compound & space group & functional & magnetization M [μB per atom] \\
\hline
MgZnTe₂ & Pna2₁ & r²SCAN & 0.00 \\
RbLa3Hf4Sb2Te2O24 & P-3 & r²SCAN & 0.00 \\
YThSi2 & P21/m & r²SCAN & 0.00 \\
MgCd₂MnTe₄ & I4̄ & r²SCAN & 0.00 \\